r2SCAN+U+rVV10 run on TlCo2Br6 (C2/c) finished: magnitude of the Tl spin magnetic moment with spin-orbit coupling = 0.18 Bohr magnetons, magnitude of the Co spin magnetic moment with spin-orbit coupling = 2.58 Bohr magnetons
r²SCAN run on CaNpO2Br (P21/m) finished: magnitude of the Np spin magnetic moment with spin-orbit coupling = 3.00 Bohr magnetons
r²SCAN run on Ce(IO3)3 (P21/c) finished: magnitude of the Ce spin magnetic moment with spin-orbit coupling = 0.94 Bohr magnetons, total ms (with SOC) = 0.99 μB per formula unit
r2SCAN+U+rVV10 run on KMnAcCl6 (P-31c) finished: magnitude of the Mn spin magnetic moment with spin-orbit coupling = 4.51 Bohr magnetons
r2SCAN+U run on Ac2CuMnO6 (C2/m) finished: magnitude of the Cu spin magnetic moment with spin-orbit coupling = 0.71 Bohr magnetons, magnitude of the Mn spin magnetic moment with spin-orbit coupling = 2.83 Bohr magnetons
r²SCAN run on Cs3PaU2O9 (P-3m1) finished: magnitude of the U spin magnetic moment with spin-orbit coupling = 0.87 Bohr magnetons
r²SCAN run on Ca2VPt7P3 (I-4m2) finished: magnitude of the V spin magnetic moment with spin-orbit coupling = 1.89 Bohr magnetons
r²SCAN run on MgHf3Co4 (R-3m) finished: magnitude of the Hf spin magnetic moment with spin-orbit coupling = 0.23 Bohr magnetons, total ms (with SOC) = 2.19 μB per formula unit
r2SCAN+U run on NiPt2O2(AsO4) (C2/c) finished: magnitude of the Ni spin magnetic moment with spin-orbit coupling = 1.64 Bohr magnetons
r²SCAN run on Fe8Sn (I4/mmm) finished: magnitude of the Fe spin magnetic moment with spin-orbit coupling = 2.81 Bohr magnetons, total ms (with SOC) = 21.57 μB per formula unit
r²SCAN run on CmIO5 (C2/c) finished: magnitude of the Cm spin magnetic moment with spin-orbit coupling = 6.12 Bohr magnetons
r²SCAN run on Hf4FeSi (P4/mcc) finished: magnitude of the Fe spin magnetic moment with spin-orbit coupling = 2.08 Bohr magnetons, total ms (with SOC) = 0.90 μB per formula unit
r2SCAN+rVV10 run on Tl2Cr2USe6 (C2/m) finished: magnitude of the Cr spin magnetic moment with spin-orbit coupling = 2.98 Bohr magnetons, magnitude of the U spin magnetic moment with spin-orbit coupling = 1.84 Bohr magnetons, total ms (with SOC) = 7.89 μB per formula unit
r²SCAN run on Pd4Pt3Zn (C2/m) finished: magnitude of the Pd spin magnetic moment with spin-orbit coupling = 0.00 Bohr magnetons, magnitude of the Pt spin magnetic moment with spin-orbit coupling = 0.00 Bohr magnetons, total ms (with SOC) = 0.00 μB per formula unit
r2SCAN+rVV10 run on MnSbS3 (Pnma) finished: magnitude of the Mn spin magnetic moment with spin-orbit coupling = 3.54 Bohr magnetons
r²SCAN run on K4Pa3UO12 (Im-3m) finished: magnitude of the U spin magnetic moment with spin-orbit coupling = 0.84 Bohr magnetons, total ms (with SOC) = 0.94 μB per formula unit
r2SCAN+U run on SrFeCmRuO6 (Pc) finished: magnitude of the Fe spin magnetic moment with spin-orbit coupling = 3.90 Bohr magnetons, magnitude of the Cm spin magnetic moment with spin-orbit coupling = 6.19 Bohr magnetons, magnitude of the Ru spin magnetic moment with spin-orbit coupling = 1.11 Bohr magnetons
r²SCAN run on Ba4CePu3O12 (Im-3m) finished: magnitude of the Pu spin magnetic moment with spin-orbit coupling = 3.39 Bohr magnetons
r²SCAN run on TlNpSbO6 (Imma) finished: magnitude of the Np spin magnetic moment with spin-orbit coupling = 0.94 Bohr magnetons
r²SCAN run on TiTa2S4 (C2/m) finished: magnitude of the Ti spin magnetic moment with spin-orbit coupling = 0.89 Bohr magnetons
r²SCAN run on LiSr3OsO6 (R-3c) finished: magnitude of the Os spin magnetic moment with spin-orbit coupling = 1.30 Bohr magnetons
r2SCAN+rVV10 run on Li3CmTe3 (R-3) finished: magnitude of the Cm spin magnetic moment with spin-orbit coupling = 6.67 Bohr magnetons
r2SCAN+U+rVV10 run on WICl3 (C2/c) finished: magnitude of the W spin magnetic moment with spin-orbit coupling = 1.21 Bohr magnetons
r2SCAN+U run on RaSr3Mn4O12 (P-6m2) finished: magnitude of the Mn spin magnetic moment with spin-orbit coupling = 2.54 Bohr magnetons